First-principles data

Formula & Symmetry & Method & Result \\
\hline
SrLaAuGe & F-43m & DFT (r2SCAN) & d$_{NN}$(La–Au) 3.28 Å; d$_{NN}$(Sr–Au) 3.28 Å; d$_{NN}$(Sr–Ge) 3.28 Å \\
tetragonal ordered Ba$_{0.5}$Ca$_{2.5}$Zn$_2$ & P4/mmm & DFT (r2SCAN) & d$_{NN}$(Ca–Zn) 3.16 Å; first-neighbor distance r(Ba–Ba) 3.71 Å \\
tetragonal HoIr$_2$Si$_2$ & I4/mmm & DFT (r2SCAN) & d$_{NN}$(Ir–Si) 2.39 Å; d$_{NN}$(Ho–Si) 3.11 Å \\
NdB4 & P4/mbm & DFT (r2SCAN) & first-neighbor distance r(B–B) 1.69 Å; d$_{NN}$(Nd–B) 2.78 Å \\
triclinic C$_{22}$H$_{24}$N$_4$O$_4$Zn & P$\bar{1}$ & r2SCAN+rVV10 & d$_{NN}$(H–C) 1.08 Å; d$_{NN}$(C–O) 1.27 Å; d$_{NN}$(N–C) 1.29 Å; first-neighbor distance r(C–C) 1.38 Å; d$_{NN}$(Zn–O) 2.05 Å \\
triclinic C$_{13}$H$_{16}$Br$_2$Zr & P$\bar{1}$ & r2SCAN+rVV10 & d$_{NN}$(C–H) 1.08 Å; first-neighbor distance r(C–C) 1.37 Å; d$_{NN}$(Zr–C) 2.47 Å; d$_{NN}$(Zr–Br) 2.61 Å \\
monoclinic TlMn$_2$InCl$_6$ & C2/c & r2SCAN+U+rVV10 & d$_{NN}$(Mn–Cl) 2.33 Å; d$_{NN}$(In–Cl) 3.01 Å; d$_{NN}$(Tl–Cl) 3.16 Å \\
triclinic Zr$_5$Mn$_7$ & P$\bar{1}$ & DFT (r2SCAN) & first-neighbor distance r(Mn–Mn) 2.51 Å; d$_{NN}$(Zr–Mn) 2.71 Å; first-neighbor distance r(Zr–Zr) 3.07 Å \\
Y12Co5In & Immm & DFT (r2SCAN) & first-neighbor distance r(Co–Co) 2.16 Å; d$_{NN}$(Y–Co) 2.78 Å; d$_{NN}$(Y–In) 3.39 Å \\
tetragonal TiCuAs$_2$ & P4/nmm & DFT (r2SCAN) & d$_{NN}$(Cu–As) 2.50 Å; first-neighbor distance r(As–As) 2.60 Å; d$_{NN}$(Ti–As) 2.69 Å \\
trigonal RbTlPuCl$_6$ & P$\bar{3}$1c & r2SCAN+rVV10 & d$_{NN}$(Pu–Cl) 2.60 Å; d$_{NN}$(Tl–Cl) 3.17 Å; d$_{NN}$(Rb–Cl) 3.28 Å \\
monoclinic Na$_3$TmBi$_2$Se$_6$ & C2/m & r2SCAN+rVV10 & d$_{NN}$(Tm–Se) 2.84 Å; d$_{NN}$(Bi–Se) 2.93 Å; d$_{NN}$(Na–Se) 2.98 Å \\